Computed values

Compound; Space group; Case; Theory; Remark; Result
stack of h-BN on monolayer WSe2; -; interface-2; TASK; the same calculation in HSE06 missed its lab check; "valence band offset (VBM of monolayer WSe2 less that of h-BN) 1.31 eV; conduction band offset (CBM of h-BN less that of monolayer WSe2) 3.08 eV"
amorphous InGaZnO_x (In/Ga/Zn molar ratio 2/1/3); -; "Ga atom (bonded to 5 O; to 4 O without the defect; 2.68 Å from the defect) at an O vacancy (charge +2; the missing O was bonded to 1 In, 1 Ga and 2 Zn; nearest metals Zn at 1.8 Å, In at 2.1 Å, Zn at 2.5 Å, Ga at 2.7 Å and Zn at 3.1 Å)"; r2SCAN; "such values missed their lab check; a learned potential made the glass; includes a lasting rearrangement of the glass"; "⁷¹Ga NMR quadrupolar coupling parameter C_Q 24.1 MHz; ηQ 0.62"
the asymmetric 34.3° tilt grain boundary about [110], (-6 6 5)/(1 -1 -3) in bcc Mo; -; -; r2SCAN + Landauer transport; this method missed its lab check; "areal resistance 1.00 fΩ m²; mean electron reflection probability for incidence from the (-6 6 5) grain 54.5 %; mean electron reflection probability for incidence from the (1 -1 -3) grain 55.5 %; Landauer conductance per unit area 0.5477 ×10¹⁵ S/m²"
cobalt aluminide (CoAl); Pm-3m; suspended 0.84 nm diameter [111]-oriented nanowire, 24 atoms/cell, cell formula Al₁₂Co₁₂; PBEsol; not checked against measurements; "energy per atom relative to the bulk crystal at 0 K 0.951 eV per atom; (E − E_bulk)/A at 0 K (A the nominal surface area) 2.84 J m-2"
IGZO (InGaZnO₄); P2/m; Zn–H complex (Zn_Ga–Hᵢ), Ga and Zn ordered in rows, charge +1, spin 1/2, about C1 symmetry, nucleus: Zn with 4 O at 1.93 to 1.99 Å, 2.48 Å from the atom with the most spin; HSE06; the isotropic part lacks core polarization; "⁶⁷Zn HFC tensor eigenvalue of least magnitude -16.9 MHz; zinc-67 hyperfine interaction along the principal axis of intermediate coupling strength -24.2 MHz; largest-magnitude principal value of the ⁶⁷Zn hyperfine tensor -25.9 MHz"
4H-silicon carbide; -; substitutional Pt impurity at the Si site (Pt_Si), at a hexagonal (h) Si lattice site, total spin moment 2 μB in the 0 charge state and 3 μB in the -1 charge state; DD-r2SCAN; "the spin is unsure; from an extrapolated curve; such barriers missed their lab check, and real ones can be far lower"; classical hole capture barrier at charge -1 from the configuration coordinate diagram 2.32 eV
the reaction CH3CH2C* → CH3CHC* + H* on N/Ti-terminated TiN(100); -; -; optB88-vdW//rev-vdW-DF2; the same calculation in rev-vdW-DF2 missed its lab check; activation energy from the adsorbed reactant 0.94 eV
gaseous Ga(vinyl)2; -; name: divinylgallium; binary-encounter-Bethe (BEB) theory on Hartree-Fock orbitals with an ωB97M-V threshold; not checked against measurements; "Maxwellian electron-impact ionization rate coefficient at Te = 2 eV 7.9e-16 m³/s; Maxwellian electron-impact ionization rate coefficient at Te = 3 eV 4.5e-15 m³/s; Maxwellian electron-impact ionization rate coefficient at Te = 5 eV 2.3e-14 m³/s; Maxwellian electron-impact ionization rate coefficient at Te = 10 eV 1e-13 m³/s"
cerium-alloyed rutile TiO₂ containing 2 Ce in place of Ti per 8 formula units; -; one quasi-random supercell, fully relaxed lattice, P1 symmetry, parent rutile axes a ≤ b; PBEsol; "the same calculation in PBEsol on the r2SCAN+rVV10 structure missed its lab check; the rutile cell is partly reconstructed"; "optical dielectric constant along the a axis 6.71; optical dielectric constant along the b axis 6.66; electronic (ion-clamped) permittivity along c 8.04"
(100) surface of HfF₄; -; reaction Hf* + 4 F* + 4 Zn(C2H5)2(g) → Hf vacancy + Hf(C2H5)4(g) + 4 ZnF(C2H5)(g) at a top Hf atom (originally bonded to 6 F), in-plane supercell area: 1.52 nm2; RPBE//r2SCAN+rVV10; r2SCAN+rVV10 missed its lab check on which materials etch; total reaction energy per atom removed 5.82 eV
bare tungsten(110); -; "reaction Mo(NMe2)4 → C8H23MoN4* + H* (by C-H scission; Mo(NMe2)4 = tetrakis(dimethylamido)molybdenum) at a full inhibitor layer of acetylacetone (enol) (bound by Hacac → C5H7O2* + ½ H2; 2.7 per nm²), 1.48 nm² surface unit cell, gas-phase pressure of 10 Pa"; transition-state theory on rev-vdW-DF2//r2SCAN+rVV10; "not checked against measurements; a product has no bond to the surface, and might desorb; assumes that the H is carried off; with estimated vibrations"; "log10(r_net / s⁻¹) per site at 150 °C, competing reactions neglected -19.8; log10(r_net / s⁻¹) per site at 250 °C, competing reactions neglected -17.2; log10(r_net / s⁻¹) per site at 350 °C, competing reactions neglected -15.4"
cleavage of the CH₃CHI–H bond in gas-phase C₂H₅I; -; parent molecule: iodoethane; r2SCAN-D4//ωB97X-D3(BJ); not checked against measurements; bond cleavage energy at 0 K 3.93 eV
reaction Ta((CH3)3CN)(N(CH3)2)(NH2)* → Ta((CH3)3CN)(N(CH3)2)* + NH2* on N-terminated ε-TaN(10-11); -; -; RPBE//rev-vdW-DF2; -; activation energy from the adsorbed reactant 0.80 eV
cobalt disilicide (CoSi₂); -; non-close-packed step running along [11-2] on the (111) surface, fluorite structure, unreconstructed, terrace ending in a whole Si-Co-Si layer, one layer high, from the vicinal (132) surface with terraces 7.5 Å wide, second lowest-energy edge termination in PBEsol at midway chemical potentials, whose least coordinated atom is Si with 5 neighbours, stoichiometric, for the Co atom with 5 neighbours within 2.76 Å; PBEsol; -; "z − z_bulk (z along the outward normal of the vicinal surface) -0.05 Å; average relative bond-length change Δd/d_bulk -1.6 %; occupied d-band center relative to the Fermi level -1.81 eV"
alpha-quartz SiO2; P3221; Mg on Si's site next to N on O's site, charge -1, spin 1, about C1 symmetry, nucleus: O with 1 Si at 1.56 Å and 1 Mg at 1.86 Å, 2.91 Å from the atom with the most spin; HSE06; -; "isotropic ¹⁷O hyperfine constant A_iso -3.61 MHz; uniaxial hyperfine constant b of the oxygen-17 nucleus (A∥ = a + 2b) -1.67 MHz; quadrupolar coupling constant χ of oxygen-17 -2.49 MHz; quadrupolar asymmetry parameter ηQ 0.21; site spin magnetisation (Voronoi-cell integration) 0.017 electrons; site-projected net spin of s character (PAW sphere) 0.001 electrons"
extra O atom at an interstitial site near the SiO₂/Si₃N₄ interface; -; amorphous SiO₂ layer, 1.9 Å away from interface 1, bonded to 2 silicon atom(s) when the charge is +2 and 2 when it is -2; TASK; "one site in one model; includes a wider rearrangement of the stack; the defect moves or rebonds away from this site; the same calculation in HSE06 missed its lab check"; thermodynamic charge-state transition energy (0/-2) measured from the valence band top of amorphous Si₃N₄ 1.75 eV
RbAu₅; P6/mmm; r2SCAN-optimized geometry; LAK; -; mean Fermi velocity vF 9.83 ×10⁵ m/s
MoO(NH)* → Mo(NH)* + O* on the Mo/N-terminated β-Mo₂N(001) surface; -; -; harmonic transition-state theory on r2SCAN+rVV10//rev-vdW-DF2; "the same calculation in rev-vdW-DF2 missed its lab check on barriers; the program warned about an electronic state; the saddle has no imaginary mode on a rigid slab"; log10 kb (s⁻¹ per site, unit coverages) at 300 °C 8.5
amorphous MoO3 with 4.1 OH per nm² (a model of molybdenum's native oxide); -; "reaction [C4H9S]* + Hf(NMe2)4 → NMe2* + [C4H9S]Hf(NMe2)3 (Hf(NMe2)4 = tetrakis(dimethylamido)hafnium) at a full inhibitor layer of butanethiol (bound by BuSH + OH* → C4H9S* + H2O; 4.1 per nm²), less one molecule per cell,, 1.46 nm² cell, gas at 10 Pa"; transition-state theory on rev-vdW-DF2//r2SCAN+rVV10; "not checked against measurements; in the adsorbed product the ligand only bridges to the surface; no saddle was found; one patch of a glass that a learned potential made; the products lie above the transition state; with estimated vibrations"; "log10(r_net / s⁻¹) per site at 150 °C, competing reactions neglected -6.1; log10(r_net / s⁻¹) per site at 250 °C, competing reactions neglected -4.6; log10(r_net / s⁻¹) per site at 350 °C, competing reactions neglected -4.1"
gas-phase reaction Ir(MeCp)(chd) → Ir(chd) + MeCp; -; chd: 1,3-cyclohexadiene; RPBE//PBE0-D3(BJ); not checked against measurements; enthalpy of reaction at 298 K 418.0 kJ/mol
bond cleavage in gaseous VCl₃I⁻ yielding VCl₂I⁻ and a neutral Cl atom; -; -; ωB97M-V//ωB97X-D3(BJ); "not checked against measurements; unsure, as CCSD(T) disagrees"; E_diss at 0 K 3.91 eV
gas-phase EI fragmentation pathway PtOCl + e⁻ → PtCl + O⁺ + 2e⁻; -; -; ωB97M-V//ωB97X-D3(BJ); "not checked against measurements; a ground state's spin is unsure; spin-contaminated"; thermochemical reaction threshold ΔE(0 K) 17.39 eV
(La, Nb)-codoped t-ZrO₂ (P42/nmc) with dopants on 6.25% and 6.25% of cation sites, respectively; -; σ = 0, single SQS configuration, Zr₂₈La₂Nb₂O₆₄; r2SCAN+rVV10; not checked against measurements; "minimum pseudocubic lattice parameter 5.110 Å; pseudocubic lattice parameter bpc, with apc ≤ bpc ≤ cpc 5.131 Å; longest pseudocubic axis 5.225 Å"
tantalum (Ta); Im-3m; under (001)[100] shear, all other stress components relaxed; RPBE; not checked against measurements; engineering shear strain γ at the ideal shear strength 21.9 %
hcp Ru(11-20) with a N coverage of 7.5 atoms/nm², randomly deposited and annealed; -; configurational average (2 samples), supercell area A = 80 Å²; LAK + Boltzmann transport; the same calculation in r2SCAN missed its lab check; "1 − p, with p the Fuchs specularity parameter (0 for specular reflection) 0.805; (ρ_film − ρ0)·t/2 for a thick film with two identical surfaces, averaged over current directions 6.18 μΩ cm nm; surface-scattering contribution to the resistivity–thickness product per surface, thick-film limit, current along [0001] 3.47 μΩ cm nm; surface-scattering contribution to the resistivity–thickness product per surface, thick-film limit, current along [1-100] 8.89 μΩ cm nm"
corundum (aluminum oxide); -; substitutional Fe impurity at the Al site (Fe_Al), net spin moment: 5 μB for charge 0, 4 μB for charge -1; r2SCAN; such values missed their lab check; "0 K emission peak width (FWHM) for capture of a CBM electron by the 0 charge state 0.71 eV; 0 K emission peak width (FWHM) for capture of a VBM hole by the -1 charge state 0.71 eV"
SrRh₂Ge₂; I4/mmm; r2SCAN-optimized geometry; PBEsol; -; mean Fermi velocity vF 6.62 ×10⁵ m/s
gaseous CClI3; -; name: chlorotriiodomethane; B2GP-PLYP-D3(BJ)//ωB97X-D3(BJ); not checked against measurements; "adiabatic ionization energy (rearranged cation) 8.98 eV; VEA 1.34 eV; AEA 1.89 eV; vertical electron detachment energy of the anion 2.61 eV"
normal spinel magnesium aluminate; -; substitutional Na impurity at the Mg site (Na_Mg); DD-RSH-CAM; "a lower state may be missing; the carriers may be the host's own; a charge may not be stable; the host's gap may be too wide; this method missed its lab check"; "donor level (1+/0) above Ev 2.08 eV; donor level (1+/0) below Ec 7.16 eV"
amorphous InGaZnO_x (In/Ga/Zn molar ratio 10/1/1); -; "O atom (bonded to 4 In; 3.56 Å from the defect) at an O vacancy (charge 0; the missing O was bonded to 3 In; nearest metals In at 2.0 Å, In at 2.1 Å, In at 2.3 Å, In at 2.9 Å and Zn at 3.2 Å)"; r2SCAN; "not checked against measurements; a learned potential made the glass; it may ionize in a larger cell; with the core hole its sign may differ"; "initial-state O 1s core-level binding energy shift relative to the O average in the defect-free film 0.40 eV; initial-state O 1s core-level binding energy shift relative to the same atom in the defect-free structure 0.13 eV"
loss of H⁻ from BH₂(NH₂) on gas-phase electron attachment to leave neutral BH(NH₂); -; -; PBE0-D3(BJ)//ωB97X-D3(BJ); not checked against measurements; thermochemical reaction threshold ΔE(0 K) 3.75 eV
hydroxylated m-HfO₂(-111) slab with 2.3 singly coordinated and 2.3 bridge-bonded OH groups per nm² of surface; -; "C atom (bonded to H and 2 C; one of 2 alike) of intact adsorbed pyrrole, adsorbed at an areal density of 0.76/nm²"; HSE06 ΔSCF on r2SCAN+rVV10 geometries; its lab check passed, but had no case like this; C 1s XPS peak position on a binding-energy scale zeroed at the adsorbate-free surface's vacuum level and calibrated with one measured line 289.40 eV